| Crystal | Symmetry | System | Method | Filled surface states above valence top [eV] | Tensile surface stress averaged over directions [N/m] |
|---|---|---|---|---|---|
| Fe2GeO5 | P-1 | (001) surface, ending in 2 O over Fe and O | r2SCAN+U | 0.33 | 1.7 |
| orthorhombic CoBaF5(100) slab | P212121, no. 19 | terminated by F over F (out of CoF), Ba, Co (out of CoF) and F | r2SCAN+U | 0.48 | 0.1 |